Sc3IrSi3 (C2/m) | DFT-r2SCAN | formation energy per atom: -1.00 eV atom⁻¹
double perovskite Ba2ZnWO6, temperature: 300, mass of: Zn, mass: 24.3 | Boltzmann equation in r2SCAN, with Zn's mass set to 24.3 | κ_l,avg (300 K, BTE, r2SCAN, mass of one element modified): 5.08 W/mK | maximum directional κ_L at room temperature from the r2SCAN phonon Boltzmann transport equation with one element's mass modified: 5.08 W/mK | κ_lat along the lowest-conductivity axis (T = 300 K, BTE, r²SCAN, mass of one atomic species changed): 5.08 W/mK | κ_lat anisotropy ratio (max/min) at room temperature from the r2SCAN phonon BTE with mass substitution on a single element: 1.00 | isotopically pure average lattice thermal conductivity at room temperature (r2SCAN, BTE, one element's mass changed): 5.10 W/mK | average frequency-normalised phonon broadening at room temperature from Boltzmann transport in r2SCAN with a modified mass for one element: 2.80 %
Ga3BN4 (Cm) | DFT-HSE06 | hole density-of-states effective mass (HSE06): 1.07 mₑ | N_v*K* for holes (HSE06): 1.7 | m_h* in the lightest direction (HSE06): 0.34 mₑ | HSE06-calculated hole mass m_h along the highest-mass direction: 2.14 mₑ | smallest HSE06 direct gap between the top two valence bands near the band edge: 0.16 eV | assured hole complexity factor calculated with the HSE06 hybrid functional: 1.7
K3Y(BO3)2 (Pnnm) | Slack's formula on r2SCAN's elastic constants | lattice thermal conductivity at room temperature from the Slack model: 0.293 W/mK